Comparing methods with experiment: density

PdBi2 (I4/mmm). Calculations give 12.04 g/cm³ with PBEsol, 11.39 g/cm³ with PBE and 11.5 g/cm³ with r2SCAN. Measurements give 11.87 g/cm³ (β, X-ray density).

γ-brass Au9In4. Calculations give 15.07 g/cm³ with r2SCAN. Experiment gives 15.6 g/cm³ (Al4Cu9 type).

gamma-Li3AsO4. Calculations give 2.984 g/cm³ with PBE. Measurements give 3.07 g/cm³ (orthorhombic).

Cr2B3 (Cmcm). Calculations give 5.93 g/cm³ with PBEsol, 5.78 g/cm³ with PBE and 6.07 g/cm³ with LDA. In the lab it is 5.6 g/cm³ (orthorhombic).

diaoyudaoite (NaAl11O17). Calculations give 3.22 g/cm³ with HSE06. Experiment gives 3.25 g/cm³ (β-alumina, Na2O-rich, 6.2-6.8% Na2O), 3.31 g/cm³ (β-Al2O3, hexagonal, 293 K), 3.24 g/cm³ (beta-alumina, 298 K) and 3.23 g/cm³ (β-Al2O3 type).

ScCuSi (P-62m). Calculations give 4.9 g/cm³ with r2SCAN, 5.019 g/cm³ with PBEsol and 4.817 g/cm³ with PBE. In the lab it is 4.85 g/cm³ (Fe2P type, X-ray density, X-ray powder diffraction).

monazite-type PbSeO4. Calculations give 6.42 g/cm³ with r2SCAN, 6.57 g/cm³ with r2SCAN+rVV10 and 6.28 g/cm³ with HSE06. In the lab it is 6.37 g/cm³ (293 K).

Na2SnS3·7H2O (P-1). Calculations give 2.01 g/cm³ with r2SCAN+rVV10. Experiment gives 1.945 g/cm³ (triclinic, calculated from X-ray cell) and 1.97 g/cm³ (triclinic, directly measured).

Cu9Fe9S16 (P-42m). Calculations give 4.44 g/cm³ with r2SCAN. Experiment gives 4.36 g/cm³ (mooihoekite, tetragonal) and 4.37 g/cm³ (mooihoekite, from X-ray cell).

suredaite (PbSnS3). Calculations give 6.094 g/cm³ with PBEsol, 5.56 g/cm³ with PBE and 5.75 g/cm³ with r2SCAN. Experiment gives 5.96 g/cm³ (orthorhombic) and 6.01 g/cm³ (orthorhombic, calculated from X-ray cell).

orthorhombic perovskite LaScO3. Calculations give 5.673 g/cm³ with PBE, 5.78 g/cm³ with r2SCAN and 5.876 g/cm³ with PBEsol. Measurements give 5.786 g/cm³ (perovskite, from unit-cell volume).

BaAg2SnSe4 (I222). Calculations give 5.71 g/cm³ with r2SCAN, 5.95 g/cm³ with HSEsol and 5.963 g/cm³ with PBEsol. Measurements give 5.88 g/cm³ (orthorhombic, calculated from X-ray cell) and 5.941 g/cm³ (orthorhombic, calculated from X-ray cell).